Simulation summary

When rock-salt BaS (space group Fm-3m) (temperature: 300) is calculated with r²SCAN, the c-axis phonon thermal conductivity κph at T = 300 K (Boltzmann transport equation, r²SCAN meta-GGA) is 7.58 W/mK. We ran r²SCAN on Cs2Nd2(SeO3)(TeO3)I4 (space group Pm) (temperature: 300) and found that its c-axis phonon thermal conductivity κph at T = 300 K (Boltzmann transport equation, r²SCAN meta-GGA) is 0.22 W/mK. When B3 zinc(II) oxide (temperature: 300, grain: 20) is calculated with r²SCAN, the c-axis phonon thermal conductivity κph at T = 300 K (Boltzmann transport equation, r²SCAN meta-GGA) is 52.90 W/mK. Measurements on ZnO (P63mc) find a thermal conductivity of 54 W/(m K) (single crystal, along c, 300 K). We ran r2SCAN+rVV10 on YCo4Sn3Sb9 (space group R3) (temperature: 300) and found that its c-axis phonon thermal conductivity κph at T = 300 K (Boltzmann transport equation, r²SCAN meta-GGA) is 0.81 W/mK.